compound	symmetry	theory	result
orthorhombic K2Ag2GeS4	I222	HSE06	calculated bandgap 2.36 eV
ZrNbV4	F-43m	PBE	heat of formation 0.01 eV atom⁻¹